SiMe3(NEt2) adsorbed on TiN(111), with a full layer of O in the places of the next N, and H on one O in three, associative (non-dissociative) adsorption at 1.08 nm⁻²; rev-vdW-DF2 (remark: not checked against measurements; an idealized termination); adsorption energy (negative if bound) -1.09 eV
a single Mo adatom on Ru(0001) with Ni in a quarter of its top layer; r2SCAN+rVV10 (remark: not checked against measurements; the added element's arrangement is assumed); ΔE_hop, easy direction 0.790 eV
brookite TiO2 in Pbca; rev-vdW-DF2 (remark: not checked against measurements); harmonic ΔG of formation from Ti(s) + O2(g) at 200 °C and 1 bar O2 -2.897 eV per atom; harmonic ΔG of formation from Ti(s) + O2(g) at 300 °C and 1 bar O2 -2.835 eV per atom; harmonic ΔG of formation from Ti(s) + O2(g) at 400 °C and 1 bar O2 -2.773 eV per atom
reaction Rh(acac)(cod)(g) + 11 O2(g) → Rh(s) + 11 CO2(g) + 2 CO(g) + 19/2 H2(g), acac: acetylacetonate, cod: 1,5-cyclooctadiene; CCSD(T) with measured sublimation enthalpies; ΔH_298K for the reaction -44.53 eV
WHF5 adsorbed on W(110); rev-vdW-DF2 (remark: this method missed its lab check; some starts fell apart, so it may be short-lived); formation energy with W(s), HF(g) and H2(g) as reference states -4.25 eV
arsenopyrite-type CoSb2, r2SCAN cell and atomic positions, with c > a > b; r2SCAN with spin–orbit coupling + Boltzmann transport with a constant mean free path (remark: not checked against measurements; its Fermi surface is small, so slight doping could change this greatly); relative resistivity change in a transverse magnetic field (orbital effect, averaged over three axes, B times mean free path of 100 T nm) 3.0 %; relative resistivity change in a transverse magnetic field (orbital effect, averaged over three axes, B times mean free path of 1000 T nm) 140 %; longitudinal orbital magnetoresistance Δρ/ρ at Bℓ = 100 T nm, averaged over three axes 0.89 %; longitudinal orbital magnetoresistance Δρ/ρ at Bℓ = 1000 T nm, averaged over three axes 17 %
gas-phase reaction Y(OtBu)3 → Y(OtBu)2 + OtBu; ωB97M-V//PBE0-D3(BJ) (remark: not checked against measurements); bond dissociation enthalpy (BDE) at 298 K 470.5 kJ mol⁻¹; ΔGr at 298 K and 1 bar 422 kJ mol⁻¹; ΔGr at 500 K and 1 bar 385 kJ mol⁻¹; ΔGr at 700 K and 1 bar 348 kJ mol⁻¹
aqueous cleavage of the Sn-O bond of Sn(OH)3-OZn(OH)(H2O)2 (a cluster model of an oxide of In, Ga, Zn or Sn, such as IGZO or ITO) by HCl, 3 additional explicit water molecules, 1 M preassociated etchant, incoming ligand binds to the metal first; PBE0-D3(BJ)/SMD//B3LYP-D4 (remark: this method missed its lab check; the change with temperature is unreliable; the metal has fewer neighbors than in many solids, so may react far more easily than its film; the metal may hold too few waters; ωB97M-V's barriers on metals are below measured ones; forms with a further bridge, which can be much lower, were left out); log10 of the per-bond transition state theory rate in s⁻¹ at 80 °C with 1 M preformed etchant complex 4.1
abstraction SnCl2(g) + SiH3(g) → SnCl(g) + SiH3Cl(g); ωB97X-D3(BJ); Hirshfeld charge q(Sn) in the first product 0.26 e; new Si–Cl bond length in the second product 2.05 Å; Mayer bond index for the Si-Cl bond formed in the second product 1.13; Hirshfeld charge on Si in the second product 0.34 e
cubic C in #227, 90° Lomer dislocation, Burgers vector 1/2⟨110⟩, line along ⟨110⟩, glide plane (001), core structure: 5/7 ring, dipole array with cores 12 Å apart; r²SCAN (remark: the same calculation in HSE06 missed its lab check; the crystal between the cell's cores is strongly sheared); topmost filled level measured from the top of the bulk valence band, at a bulk gap of 4.38 eV 0.05 eV; lowest empty electronic level referenced to the bulk Ev (Eg,bulk = 4.38 eV) 3.50 eV
LuCu2 in Imma, r2SCAN structure, axes a < b < c; r²SCAN; ballistic-limit conductance per cross-sectional area, current crossing the (111) plane 0.715 ×10¹⁵ S/m²
hexagonal close-packed ruthenium (0001) with a thin melt-quenched Al2O3 cap layer, layer with 49 atoms nm⁻², mean of 2 structures, cell cross-section 101 Å²; LAK + Boltzmann transport (remark: the same calculation in r2SCAN missed its lab check; a learned potential made the layer); complement of the specularity parameter, 1 - p (0 for specular scattering) 0.496; resistivity increase due to surface scattering times film thickness, per surface, for thick films 3.56 μΩ cm nm
fluorinated monoclinic ZrO2(001) with 7.5 bridging fluorine atoms per nm², after adsorbing 7.5 HF molecules per nm², 1.07 nm² slab cell; rev-vdW-DF2//r2SCAN+rVV10 (remark: a rebuilt layer, which a real surface needn't reach); vacuum level shift relative to the unmodified surface, referenced to the electrostatic potential deep in the slab -0.24 eV
isolated neutral S–Hg atom pair, for the lowest state found, signed by the polarity of the mercury end; scalar-relativistic r2SCAN; μ at 1.3 Å separation 1.92 D; μ at 1.4 Å separation 2.20 D; μ at 1.5 Å separation 2.50 D; μ at 1.6 Å separation 2.82 D; μ at 1.8 Å separation 3.45 D; μ at 2 Å separation 4.00 D
gas-phase ion-pair formation e⁻ + TaCl3(OEt) → TaCl2(OEt)⁺ + Cl⁻ + e⁻; ωB97M-V//ωB97X-D3(BJ) (remark: not checked against measurements); thermochemical threshold at 0 K 7.53 eV
w-AlN:La with La at 8.33% of cation sites, (0001) film under +2% biaxial strain, one quasirandom Al44La4N48 supercell, lowest of the unconstrained polarization-reversal paths found, 48 f.u. reversed; PBEsol (remark: not checked against measurements); transition-state energy for polarization switching, relative to the initial polar state 58.4 meV per formula unit